Calculated properties

Crystal  Space group  Method  Mean distance d_avg of the 2 nearest atoms from the Zn site [Å]
monoclinic SrPbZnO2ICl  No. 8  HSE06  1.834
ZnCP2  C2/m  r²SCAN+rVV10  2.510
monoclinic CaZn2P  No. 8  PBEsol  2.345